HSE06 ΔSCF on r²SCAN+rVV10 geometries gives an F atom (bonded to C, and to Hf of the surface) of intact adsorbed CF2 on amorphous HfO2 with 6.7 OH per nm² (coverage 0.84 per nm²) (remark: its lab check passed, but had no case like this; one small patch, and a learned potential made the glass; partly dissociated, with a bond stretched by over 18%; at best metastable, as a reacted form is lower; a bond of the surface opens) a core-level F 1s binding energy (from the vacuum level of the adsorbate-free surface, calibrated to one measured line) of 689.65 eV.